First-principles data

compound & symmetry & case & theory & volume [Å³ per atom] \\
\hline
MnRh2Ga & Fm-3m & +0.75% uniaxial strain along [001] & MACE-MPA-0 (machine-learned potential) & 14.0 \\
Ga$_{3}$BP$_{4}$ & P$\bar{4}$m2 & - & r²SCAN & 17.9 \\
Pt$_{10}$InSn & C2/m & - & PET-MAD-S 1.6 (machine-learned potential) & 16.0 \\
CaO$_{2}$ & Pna2$_{1}$ & -3% (001) biaxial strain & r2SCAN+D3(BJ)-ATM & 11.9 \\
Hf$_{2}$CP & P6$_{3}$/mmc & - & LAK & 15.4 \\
infinite-layer CaCuO$_{2}$ & - & uniaxial strain ε = -1% along [100] & GGA-PBEsol & 11.4 \\
Rb2KTcO4 & I-4 & at 5 GPa & PET-OMat-S (machine-learned potential) & 18.4 \\
MnIn$_{2}$ & P4/mmm & - & r²SCAN & 22.7 \\
LiAuTe & F-43m & - & optB88-vdW & 23.8 \\
Mg3CdZn2Se6 & P1 & - & r2SCAN+rVV10 & 25.1 \\
PdAg3N & Pm-3m & - & DFT-LDA & 14.3 \\
VGa & Cmcm & - & GGA-PBEsol & 13.7 \\
WCu4 & I4/mmm & - & r2SCAN+SOC & 12.4 \\
MgZnSi$_{2}$As$_{4}$ & Pc & - & GGA-PBEsol & 22.4 \\
Al2In2P3As & P3m1 & - & r²SCAN & 23.7 \\
TaPdS$_{2}$ & P$\bar{6}$m2 & - & GGA-PBEsol & 17.2 \\